Computed values

DFT (r2SCAN) predicts that Mo3Fe3GaGe (Pm, No. 6) (lattice parameters set to Mo3Fe3SnGe values) has a net spin moment of 0.9 Bohr magnetons per atom.
AM05 predicts that a sheet of MnBi2S4 (+1% biaxial strain in its plane) has a net spin moment of 0.7 Bohr magnetons per atom.
DFT (PBE) predicts that a sheet of Cu2MnBr6 (on the lattice of Cu2ReBr6) has a net spin moment of 0.3 Bohr magnetons per atom.
DFT (r2SCAN) predicts that SrCaHfRuO6 (F-43m, No. 216) has a net spin moment of 0.2 Bohr magnetons per atom.
hybrid DFT (HSE06) predicts that Li2MnN2 (P-3m1, No. 164) ([1-100] axis strained uniaxially by -1.5%) has a net spin moment of 0.6 Bohr magnetons per atom.
LAK predicts that Pb2FeTaO6 (P4/mmm) has a net spin moment of 0.5 Bohr magnetons per atom.
DFT (PBEsol) predicts that rutile VO2 (P42/mnm, No. 136) ([001] axis strained uniaxially by +1%) has a net spin moment of 0.3 Bohr magnetons per atom.
rSCAN gives Fe2InSb (P-6m2) a net spin moment of 1.2 Bohr magnetons per atom.